When ordered Mg$_{0.5}$Cd$_{0.5}$Te [Amm2, orthorhombic] (+3% uniaxial strain along [010]) is calculated with SOGGA, the optical absorption threshold at 10 per micron is 2.459 eV, the reflectance at 589 nm is 27.57 %, the index of refraction at 589 nm is 3.197, the k (589 nm) is 0.202, the index of refraction at 193 nm is 1.135 and the k (193 nm) is 2.432. When Hf$_{3}$TiS$_{4}$Se$_{4}$ [P$\bar{3}$m1, trigonal] is calculated with r2SCAN+D3(BJ), the unit-cell parameter a is 3.635 Å, the c-axis length is 24.00 Å, the volumetric mass density is 6.210 g/cm³ and the mean nearest-neighbor separation is 2.571 Å. We ran r2SCAN on K$_{2}$ScInO$_{4}$ [P$\bar{6}$m2, hexagonal] (+1% biaxial strain in the (0001) plane) and found that its total energy per atom referenced to zero strain is 2.018 meV atom⁻¹ and its avg. in-plane stress (+ = tension) is 2.568 GPa. We ran r2SCAN on Co2Au5Si [Pbam] and found that its ΔH$_{f}$ is 0.12 eV/atom. When Cs$_{2}$VI$_{5}$Br [I4mm, tetragonal] is calculated with PBEsol (remark: doubtful: it relaxed to a cell whose proportions differ from the given one's by over 8%), the DOS within ~0.2 eV of E$_{F}$ is 0.853 states/eV per atom, the spin polarization near the Fermi level is 87.94 % and the maximum local spin moment is 1.219 μ_B. When NiAg$_{7}$ [I4/mmm, tetragonal] is calculated with r2SCAN, the single-crystal elastic constant C33 is 136.2 GPa, the single-crystal elastic constant C44 is 50.13 GPa, the ν$_{VRH}$ is 0.366, the polycrystalline P-wave velocity is 3.904 km/s, the polycrystalline transverse sound velocity is 1.796 km/s and the θ$_{D}$ from the mean sound velocity is 237.2 K. When Ru2Ni2Cu2AlGa [P4mm] is calculated with PBEsol, the DOS within ~0.2 eV of E$_{F}$ is 1.012 states/eV per atom. When LaPd$_{6}$Sb [P4/mmm, tetragonal] is calculated with PBEsol, the theoretical bandgap is 0.00 eV. When La$_{4}$RuAu$_{3}$ [Pmm2, orthorhombic] is calculated with HSE06, the ΔH$_{f}$ is -0.71 eV/atom. When Kr [Fm-3m] is calculated with HSE06+D3, the average volume per atom is 55.2 Å³/atom. When Co$_{4}$PdNi [P$\bar{6}$m2, hexagonal] is calculated with HSE06, the magnetization M is 1.61 Bohr magnetons per atom. When MoCd$_{6}$ [Fm$\bar{3}$m, cubic] is calculated with LDA, the average volume per atom is 20.0 Å³/atom.